CoNiCu(110) in I4mm, tetragonal, 3.5 Å film
functional: DFT (PBEsol)
magnetic moment: 0.80 μ_B/atom

HgZnSe2 in P3m1, (11-20) surface, 6.2 Å film
functional: DFT (PBE)
E$_{vac}$ − E$_{VBM}$: 5.66 eV

TaNbN$_2$ in P$\bar{6}$m2, hexagonal, neutral N-site vacancy (VN) (next to 6 Ta), 32-atom cell, from the pure elements
functional: PET-OMAD-S (machine-learned potential)
E$_f$: 4.28 eV

ZnHg3Te4 in P-43m
functional: Stillinger-Weber (force field)
Voigt–Reuss–Hill shear modulus: 15.82 GPa
Hill-averaged Young's modulus: 42.48 GPa
formation energy referenced to the F$\bar{4}$3m phases of HgTe and ZnTe: 5.439 meV/atom
Poisson's ratio from the Hill-averaged bulk and shear moduli: 0.342
polycrystalline longitudinal elastic wave velocity v$_l$: 2.953 km s⁻¹
speed of sound (shear waves, polycrystal): 1.446 km s⁻¹

CoAu$_3$ in Pm$\bar{3}$m, cubic
functional: EAM (force field)
remark: not the ground state
θ$_D$^el: 210.8 K

Ga2NP in P3m1, neutral P vacancy (site 1 of 2), 32-atom cell
functional: DFT (PBEsol)
remark: doubtful
M$_{tot}$ per cell: 0.076 Bohr magnetons
largest atomic spin magnetic moment: 0.006 Bohr magnetons

GaAl$_4$As$_4$P in I$\bar{4}$, tetragonal
functional: PBE+D3(BJ)
remark: doubtful: it includes the strain energy of another functional's geometry
formation enthalpy: -0.44 eV atom⁻¹

2H-CuInO2 in P63/mmc, (11-20) surface, 8.2 Å film
functional: DFT-LDA
mean NN distance: 1.874 Å
distance between the top and bottom atomic planes of the slab: 6.503 Å
closest atom–atom distance: 1.788 Å

CuZnO$_2$ in P3m1, trigonal, neutral Li interstitial ($\mathrm{Li_{i}}$), 36-atom cell
functional: DFT (PBEsol)
N(E) within ~0.4 eV of E$_F$: 0.598 states/eV per atom

Ga$_2$InP$_2$As(010) in Imm2, orthorhombic, 6.0 Å film
functional: DFT (PBEsol)
surface energy σ: 0.86 J m⁻²

LuAl3O6 in Cm
functional: DFT (PBE)
average distance from Al to its 4 nearest neighbors: 1.850 Å

SnSe$_2$, isolated sheet
functional: DFT (PBEsol)
EA: 5.23 eV